{"compound": "the gas-phase dissociative ionization e⁻ + WOCl4(thf) → WCl4(thf) + O⁺ + 2 e⁻", "system": "thf: tetrahydrofuran", "method": "ωB97M-V//ωB97X-D3(BJ)", "remark": "not checked against measurements", "thermodynamic threshold energy at 0 K [eV]": 19.43}
{"compound": "Sc-substituted polar orthorhombic HfO2 with Sc on 12.5% of cation sites and 3.12% of the O sites vacant to compensate it", "system": "(111) film at +2% biaxial strain, one quasi-random Hf28Sc4O62 cell, uniform polarization reversal with oxygen crossing the cation planes, through Pbcm", "method": "r2SCAN+rVV10", "mean anion displacement relative to the cations [Å]": 0.732, "Z* of an anion averaged over its travel [e]": -2.01}
{"compound": "the reaction Ir(Me-amd)(CO)2* → Ir(CH3NC(CH3)NCH2)(CO)2* + H* on Ir(111) precovered with 23.6 B per nm²", "system": "1.61 nm² cell, Me-amd: N,N'-dimethylacetamidinate", "method": "r2SCAN+rVV10//rev-vdW-DF2", "remark": "the same calculation in rev-vdW-DF2 missed its lab check on clean surfaces' barriers; the surface itself rearranges; the layer rearranges into a higher form than its reference, and a lower one may exist; the search may have missed a lower arrangement of the layer; the barrier may be too low, as DFT didn't follow the whole path", "intrinsic activation energy of the surface step, from the adsorbed reactant [eV]": 0.94, "reverse barrier height, Eb,rev, from products at infinite separation on the surface [eV]": 3.45, "transition-state energy referenced to the vapour-phase reactant [eV]": -2.54}
{"compound": "*PH2 → *PH + *H on Ni2Al3(10-11) (Al-terminated)", "method": "rev-vdW-DF2", "r(P···H) of the scissile bond in the transition structure [Å]": 1.80, "modulus of the imaginary harmonic frequency of the transition structure on a rigid slab [cm^-1]": 1016, "q_ads(TS), net Bader charge [e]": -1.34, "E_ZPE(TS) − E_ZPE(IS) [eV]": -0.15}
{"compound": "a free-standing (011) film of 8 cation layers cut from polar orthorhombic (Pca21) HfO2", "system": "polar axis c, bare", "method": "LDA on r2SCAN+rVV10 geometries", "remark": "not checked against measurements; includes the effect of the field from its faces' net charge; it may have no barrier to the lower form; only metastable", "surface excess energy per unit area relative to the parent crystal, averaged over both sides [J/m²]": 1.980, "energy with respect to the bulk monoclinic (P21/c) phase [meV per cation]": 622.2}
{"compound": "CdTe", "space_group": "F-43m", "system": "in compression along [111], other stresses relaxed", "method": "DFT (r2SCAN)", "E_strain at 0.8% compressive strain [meV atom⁻¹]": 0.4, "E_strain at 2% compressive strain [meV atom⁻¹]": 2.3, "E_strain at 4% compressive strain [meV atom⁻¹]": 9.0, "E_strain at 6% compressive strain [meV atom⁻¹]": 20.1, "E_strain at 8% compressive strain [meV atom⁻¹]": 35.4, "E_strain at 10% compressive strain [meV atom⁻¹]": 54.9}
{"compound": "(10-14)-oriented NiCl2 surface", "system": "ligand transfer Cl* + Zn(CH3)2 → CH3* + ZnCl(CH3), which hands CH3 to a top Ni atom (originally bonded to 5 Cl), 1.44 nm² cell", "method": "RPBE//r2SCAN+rVV10", "remark": "r2SCAN+rVV10 missed its lab check on barriers; a lower path may exist; its electronic state is in doubt; no saddle was found; the product has a lower form", "ΔE‡ relative to the adsorbed state [eV]": 0.02, "largest cumulative energy rise from any state to a later one on the reaction and desorption pathway [eV]": 0.29}
{"compound": "hydroxylated hexagonal La2O3(0001) surface with 10.0 OH/nm²", "system": "reaction O-H* + O-Zr(NMe2)3* → (O)2Zr(NMe2)2* + HNMe2 (later ligand exchange; following O-H* + Zr(NMe2)4 → O-Zr(NMe2)3* + HNMe2; the grafted Zr is bonded to one O and two OH of the surface), 1.20 nm² cell", "method": "transition-state theory on r2SCAN+rVV10", "remark": "this method missed its lab check on barriers", "log10(k/s⁻¹) at 100 °C": 10.2, "log10(k/s⁻¹) at 200 °C": 10.7, "log10(k/s⁻¹) at 300 °C": 11.1, "log10(k/s⁻¹) at 400 °C": 11.3}
{"compound": "cubic zinc-blende Al0.75Sc0.25N with 8.33% of the cations substituted by Mg and 8.33% by Zr", "system": "stress-free, one quasi-random Al28Sc12Zr4Mg4N48 cell", "method": "DFT-PBEsol", "remark": "not checked against measurements", "a lattice parameter [Å]": 4.570}
{"compound": "reaction Ni(CH3N(CH2)CH2CH(CH3)O)(dmap)* → Ni(dmap)* + CH3N(CH2)CH2CH(CH3)O* on Ni(111)", "system": "dmap: 1-dimethylamino-2-propoxide", "method": "r2SCAN+rVV10//rev-vdW-DF2", "remark": "this method puts whole depositions too far uphill; its magnetic state may differ from rev-vdW-DF2's", "reaction energy with each species adsorbed separately [eV]": -0.04}
{"compound": "reaction SiH3CH3* → SiH2CH3* + H* on Si-terminated IrSi(011) (axes b < a < c) precovered with 4.4 PF3 per nm²", "system": "1.57 nm² cell", "method": "r2SCAN+rVV10//rev-vdW-DF2", "remark": "the same calculation in rev-vdW-DF2 missed its lab check on clean surfaces' barriers", "intrinsic activation energy of the surface step, from the adsorbed reactant [eV]": 0.06, "reverse barrier height, Eb,rev, from products at infinite separation on the surface [eV]": 1.05}
{"compound": "AlN", "system": "Cr at the Al position, net spin 2 μB at charge +1 and 3 μB at charge 0", "method": "hybrid DFT (HSE06)", "remark": "such values missed their lab check", "ΔE_rel at q = +1, initial geometry q = 0 [eV]": 0.87, "Huang–Rhys factor S for relaxation in charge state +1 from the geometry of charge state 0": 11, "effective phonon energy at charge +1, +1/0 configuration coordinate [meV]": 74, "ΔE_rel at q = 0, initial geometry q = +1 [eV]": 0.90, "Huang–Rhys factor S for relaxation in charge state 0 from the geometry of charge state +1": 12, "effective phonon energy at charge 0, +1/0 configuration coordinate [meV]": 71}
{"compound": "cadmium-doped ZnO, hexagonal BN-like polymorph with planarity enforced, 25% cation-site doping", "system": "clamped to the wurtzite phase's (0001) plane at 0% biaxial strain, one quasi-random Zn36Cd12O48 cell", "method": "DFT (r2SCAN)", "remark": "not checked against measurements", "a lattice parameter [Å]": 3.330, "c lattice parameter [Å]": 4.995}
{"compound": "Al(CH3CH(CH2)CH3)3 adsorbed on Al-terminated NiAl(100)", "method": "rev-vdW-DF2", "remark": "this method missed its lab check; some starts fell apart, so it may be short-lived", "adsorption energy, with more negative values meaning stronger binding [eV]": -1.78, "formation energy relative to Al(s), CH4(g) and H2(g) [eV]": 6.02}
{"compound": "F occupying the oxygen site in amorphous 1:1:2 In-Ga-Zn oxide", "system": "mean over sites", "method": "HSE06 (relaxed in HSE06) + transition-state theory with r2SCAN prefactors", "remark": "a learned potential made the glass; not checked against measurements; a lower hop is often missed; one hop doesn't show how mobile it is", "log10(rate/s⁻¹) of the lowest-barrier F hop to a new site, q = +1, T = 100 °C": -9.0, "log10(rate/s⁻¹) of the lowest-barrier F hop to a new site, q = +1, T = 250 °C": -2.7, "log10(rate/s⁻¹) of the lowest-barrier F hop to a new site, q = +1, T = 400 °C": 0.9}
{"compound": "a-Ga-Zn-O (cation ratio Ga:Zn = 1:5)", "system": "O atom (bonded to 1 Ga and 3 Zn; 2.94 Å from the defect) at interstitial H (charge +1; as a hydroxyl; nearest metals Zn at 2.5 Å, Zn at 2.5 Å, Zn at 2.6 Å, Zn at 2.8 Å and Zn at 2.9 Å)", "method": "DFT (r2SCAN)", "remark": "not checked against measurements; a learned potential made the glass; includes a lasting rearrangement of the glass; without the cell's charged background, about 0.2 eV higher per unit of positive charge; with the core hole its sign may differ", "initial-state chemical shift of the O 1s binding energy from its mean in the defect-free film [eV]": 0.15, "defect-induced initial-state shift in the O 1s binding energy of the same atom [eV]": 0.32}